Computed values

DD-PBE0 predicts that hydrogen interstitial (H_i) in a-In-Ga-Zn-O with In:Ga:Zn = 1:3:6 (Fermi level at the conduction band minimum, against ½H2) (remark: a learned potential made the glass; not checked against measurements) has a standard deviation over samples of the formation energy at the most stable site (charge +1) of 0.12 eV and a standard deviation over samples of the formation energy at the most stable site (charge -1, counting only the hydride at -1) of 0.35 eV.
PBEsol on HSE06 geometries predicts that a nitrogen vacancy paired with hydrogen in an interstitial position (V_N–Hᵢ) in β-silicon nitride (charge -3, spin 1/2, on the N site with 3 Si at a mean 1.74 Å, about Cs symmetry) has a net spin on all the H atoms of 0.02 electrons, a net spin on all the N atoms of 0.31 electrons and a net spin on all the Si atoms of 0.67 electrons.
r²SCAN on r²SCAN+rVV10 geometries predicts that a Ge atom (bonded to 3 H, and to 3 Cu of the surface; one of 2 alike) of intact adsorbed Ge2H6 on bare Cu(111) surface (coverage 1.14 per nm²) (remark: partly dissociated, with a bond stretched by over 18%; at best metastable, as a reacted form is lower) has a Bader charge of Ge (ground state) of 0.78 e, a Bader charge of Ge (with the core hole, counting its charge) of 0.64 e and an adsorbate's gain of Bader electrons with the core hole (which overstates the charge transfer) of 0.90.
optB88-vdW//rev-vdW-DF2 predicts that NH₃ adsorbed on the Mo(110) surface precovered with 1.1 × 10^14 C₆H₆/cm² (1.75 nm² cell) (remark: the same calculation in rev-vdW-DF2 missed its lab check on clean surfaces) has an adsorption energy (negative if bound) of -1.03 eV.
r²SCAN+rVV10//rev-vdW-DF2 gives the reaction SiOCH(CH2N(CH3)2)(CH3)* → dmap* + Si* on Ni(111) (dmap: 1-dimethylamino-2-propoxide) (remark: the same calculation in rev-vdW-DF2 missed its lab check) an activation barrier from the adsorbed reactant of 1.04 eV.
DFT-HSE06 predicts that chlorine in an interstitial position (Clᵢ) in c-silicon (net spin 0 μB at charge +1 and 1 μB at charge 0) (remark: depends on the cell's size) has a mass-weighted displacement ΔQ between the charge states (+1/0) of 0.58 amu^½ Å and a largest displacement of an atom between the charge states (+1/0) of 0.05 Å.
DFT-HSE06 predicts that a Si dangling bond (backed by two Si and one Ge) with added F near the interface of HfO2/SiO2 on Si0.75Ge0.25(001) strained to Si (0.5 Å into the Si0.75Ge0.25 from interface 1, the upper (001) face of Si0.75Ge0.25 against SiO2) (remark: one site in one model; shallow levels aren't counted; a lower structure may be missing) has a stable charge across the gap of Si0.75Ge0.25 of 0.00 e.
DFT-r2SCAN gives an O vacancy in amorphous In-Ga-Zn oxide (In:Ga:Zn = 1:2:1) (171-atom sample no. 5, Fermi level at the conduction band minimum, against ½O2) (remark: a learned potential made the glass; not checked against measurements; corrected for the glass's own relaxation) a lowest formation energy plus long-range migration barrier (charge +2) of 4.12 eV.